Simulation summary

| Crystal | System | Method | Remark | Binding energy of the occupied level numbered 19 from the HOMO, degenerate sets counted once [eV] | Binding energy of the occupied level numbered 20 from the HOMO, degenerate sets counted once [eV] | Binding energy of the occupied level numbered 21 from the HOMO, degenerate sets counted once [eV] |
|---|---|---|---|---|---|---|
| gaseous ZrCl3(NHtBu) | name: (tert-butylamido)trichlorozirconium | G0W0@ωB97X-D3(BJ)//ωB97X-D3(BJ) | not checked against measurements | 24.4 | 27.7 | 38.1 |